Calculated properties

| Crystal | Symmetry | Functional | E_form [eV atom⁻¹] |
|---|---|---|---|
| Bi2Cu2InO4Se2 | I4/mmm | r2SCAN+rVV10 | -1.06 |
| GaLa2Rh2 | Cmce, orthorhombic | r2SCAN meta-GGA | -0.83 |